Crystal, Space group, Case, Theory, Remark, Result
clean GaN(10-10) surface, -, "F atom (bonded to Xe, and to Ga of the surface) of intact adsorbed XeF2, 1.01 nm⁻² coverage", r²SCAN+rVV10, "at best metastable, as a reacted form is lower", bond length F-Xe 2.21 Å; bond length F-Ga (to the surface) 1.95 Å; height above the adsorbate-free surface's top heavy atom 1.7 Å
substitutional Mn on the Si site at the Σ3 (112)[1-10] symmetric tilt grain boundary in CoSi2 (fluorite structure), -, 1.04 nm² per solute atom, DFT-PBEsol, not checked against measurements, segregation energy from a substitutional site in bulk CoSi2 (negative if bound) (most stable site) -0.63 eV
ZrB2, #191, "Cr in solid solution, chemical potentials bounded by the elemental phases or spontaneous vacancy formation, competing compounds not considered", RPBE on r²SCAN geometries, the same calculation in r2SCAN missed its lab check; may not be converged with the cell's size; this route is in doubt, "equilibrium activation energy of diffusion by Zr vacancies, from its most stable site (Zr-rich) 9.82 eV; equilibrium activation energy of diffusion by Zr vacancies, from its most stable site (B-rich) 6.83 eV"
RuAl(110)/wz-AlN(0001)/RuAl(110) stack in short circuit, -, "8 cation planes thick, CsCl-type RuAl strained to fit the film, abrupt single-domain model, polarized from bottom to top, with one N moved from the film's outermost layer into the electrode at the bottom interface, one per 83 Å², neutral cell", spin-polarized r²SCAN+rVV10 on geometries relaxed without spin, not checked against measurements; the electrode is strained by up to 6.2%, energy to move that N into the electrode 2.36 eV